Computed values

compound & space group & case & functional & remark & result & measured \\
\hline
MgAg6Al & P4/mmm, #123 & - & MS1 & - & electronic density of states near the Fermi level (within about 0.4 eV) 0.278 states/eV per atom & - \\
Zn14FeS6Se9 & P1 & - & r²SCAN+rVV10 & - & largest on-site spin moment 3.376 μB & - \\
Mg2NiO3 (11-20) & P-3m1, #164 & 8.9 Å thick layer & PBEsol+U & doubtful: it includes the strain energy of another functional's geometry & surface formation energy 2.3 J m⁻² & - \\
Sr3YZn4 (1 1 0) & P4/mmm, #123 & 7.9 Å thick layer & GGA-PBEsol & - & vacuum work function 3.0 eV & - \\
TiIrP & P31m & Te substituting for P (9-fold site), 1 in 9 & r²SCAN & - & lattice parameter a 6.282 Å; c-axis length 3.814 Å; average distance from the impurity site to the 9 nearest atoms 2.662 Å; relative change in volume per atom 3.565 % & - \\
CdSe & P42/mnm & (101) surface, 11.2 Å film & MGGAC & - & theoretical lowest direct band-gap energy E_dir 2.295 eV & bulk CdSe (P63mc): band gap = 1.8 eV (295 K) \\
Co5Ge3 & P63/mcm & - & r²SCAN+rVV10 & - & electronic density of states near the Fermi level (within about 0.4 eV) 0.652 states/eV per atom; spin polarization near the Fermi level -50.28 %; largest on-site spin moment 1.257 μB & - \\
MoRu2Ni & - & slab cut parallel to the (100) plane, approximately 8 Å in thickness, {11-20}-oriented in the parent hexagonal frame, platinum in place of the outermost nickel & optB88-vdW & - & vacuum work function 4.9 eV & - \\